Calculated properties

CoMnCrO4 (space group P4122) was studied in r²SCAN+U (remark: without LO-TO splitting), where its top zone-centre optical mode equals 675 cm⁻¹.